First-principles data

O vacancy with added NH near the interface of Si4O5N2 on Si(001), in the amorphous Si4O5N2, 0.3 Å away from interface 1 by HISS (remark: one site in one model; a metastable level in HSE06; the passivant doesn't stay bonded at the defect; its rebonding leaves an atom further out short of a bond; the same calculation in HSE06 missed its lab check) -> (-1/-2) charge transition level above the Si VBM 1.33 eV
interstitial H near the HfO2/Si(001) interface, 3.7 Å into Si from interface 1, upper Si(001)/HfO2 interface, 2 Si bonds at q = +1, 1 Si bonds at q = -1 by TASK (remark: one site in one model; a metastable level in HSE06; the same calculation in HSE06 missed its lab check) -> (+1/0) charge transition level above the Si VBM 0.64 eV
interstitial H near the interface of SiO2 on Si(110), 0.0 Å into the Si from interface 2, bonded to 1 O at charge +1, bonded to 1 Si at charge -1 by HISS (remark: one site in one model; a metastable level in HSE06; a charge may be bound only by the small cell; its depth differs with its charge; the same calculation in HSE06 missed its lab check) -> (+1/0) charge transition level above the Si VBM 1.38 eV
vacant O site near the interface of the HfO2/SiO2 stack on the (001) face of Si, in amorphous HfO2, 1.6 Å from the first SiO2/HfO2 interface (interface 2), site coordinated by 3 Hf by HISS (remark: one site in one model; one charge is only metastable; the glass itself may hold the carrier; the defect moves or rebonds away from this site; the same calculation in HSE06 missed its lab check) -> (+1/0) charge transition level above the Si VBM 1.57 eV, (0/-1) charge transition level above the Si VBM 2.30 eV
Si vacancy with added 2 H near the interface of Si3N4 on Si(001), d_int = 3.8 Å (in Si, from interface #1) by HISS (remark: one site in one model; the same calculation in HSE06 missed its lab check) -> (+2/+1) charge transition level above the Si VBM 0.13 eV, (+1/0) charge transition level above the Si VBM 0.70 eV, (0/-1) charge transition level above the Si VBM 1.04 eV